* Hf2Zr3S10, Se substituting for S (site 2 of 5) in a sheet, 1 in 20: DFT-PBE IP 6.38 eV
* Sn2S3Se in Cm, sheet, 1 layer: rev-vdW-DF2 (remark: doubtful) electron band mass 0.36 m_e